Simulation summary

a-InGaZnO₄ cooled at a rate of 3 × 10¹² K/s, O atom (bonded to 2 Ga and 2 Zn; 2.75 Å from the defect) at an O vacancy holding two H (charge 0; as two H on metals; the missing O was bonded to 2 In, 1 Ga and 1 Zn; nearest metals Ga at 1.7 Å, Zn at 2.0 Å, In at 2.2 Å, In at 2.6 Å and Zn at 3.3 Å)
functional: r2SCAN
remark: not checked against measurements; a learned potential made the glass; with the core hole its sign may differ
initial-state O 1s core-level binding energy shift relative to the O average in the defect-free film: 0.39 eV
O 1s binding energy shift in the initial-state approximation, relative to the same atom without the defect: -0.03 eV